Computed values

compound & space group & theory & result & experiment \\
\hline
rhombohedral Y$_2$Rh$_3$Ge & R$\bar{3}$m, No. 166 & r²SCAN & mass density 8.76 g/cc; formation energy with respect to competing phases -12 meV atom⁻¹; cohesive energy of the solid 5.66 eV per atom; DOS at the Fermi level 0.53 per eV per atom & - \\
cubic MgCuSn & F$\bar{4}$3m, No. 216 & r²SCAN & mass density 5.82 g/cc; cohesive energy of the solid 3.14 eV per atom; DOS at the Fermi level 0.326 per eV per atom & - \\
MgIn & P4/mmm & r²SCAN & mass density 5.09 g/cc; formation energy with respect to competing phases -10 meV atom⁻¹; cohesive energy of the solid 2.19 eV per atom; DOS at the Fermi level 0.36 per eV per atom & - \\
tetragonal BaWO$_4$ & - & GGA-PBEsol & mass density 6.49 g/cc & density 6.35 g/cm³ (tetragonal) \\
hexagonal RePd & P$\bar{6}$m2, No. 187 & r2SCAN+rVV10 & mass density 16.83 g/cc; cohesive energy of the solid 6.08 eV per atom; DOS at the Fermi level 0.839 per eV per atom & - \\
ThScGe4 & Amm2 & r²SCAN & mass density 7.47 g/cc; formation energy with respect to competing phases 39 meV atom⁻¹; cohesive energy of the solid 4.84 eV per atom; DOS at the Fermi level 0.32 per eV per atom & - \\
trigonal NaLa & P$\bar{3}$m1, No. 164 & r²SCAN & mass density 3.56 g/cc; cohesive energy of the solid 2.47 eV per atom & - \\
monoclinic K$_3$GdO$_3$ & C2/m, No. 12 & r²SCAN & mass density 3.52 g/cc; formation energy with respect to competing phases 107 meV atom⁻¹; cohesive energy of the solid 4.22 eV per atom & - \\
rhombohedral KPbBr$_3$ & R$\bar{3}$, No. 148 & r2SCAN+rVV10 & mass density 4.26 g/cc; formation energy with respect to competing phases 40 meV atom⁻¹; cohesive energy of the solid 3.08 eV per atom & - \\
monoclinic Ba$_5$Te$_2$O$_{11}$ & C2/m, No. 12 & r2SCAN+rVV10 & mass density 6.33 g/cc; formation energy with respect to competing phases 21 meV atom⁻¹; cohesive energy of the solid 5.11 eV per atom & - \\
cubic Na$_3$SbS$_4$ & - & r²SCAN & mass density 2.87 g/cc; formation energy with respect to competing phases 5 meV atom⁻¹; cohesive energy of the solid 3.13 eV per atom & - \\
KNa2 & P63/mmc & r²SCAN & mass density 0.95 g/cc; formation energy with respect to competing phases -3 meV atom⁻¹; cohesive energy of the solid 1.00 eV per atom; DOS at the Fermi level 0.56 per eV per atom & - \\